compound; system; method; remark; energy gained on binding H from an interstitial site 7.9 Å deep in the Si (positive if bound), with EF at the Si valence-band maximum [eV]; binding energy relative to interstitial H at a depth of 7.9 Å in the Si (positive if bound) with the Fermi level at Si midgap [eV]
substitutional P on the Si site with added H near the HfSiO4/Si(001) interface; at a depth of 3.2 Å in Si, measured from interface 1 between its upper (001) face and HfSiO4; HSE06; "one site in one model; its depth differs with its charge; not checked against measurements"; 1.09; 1.09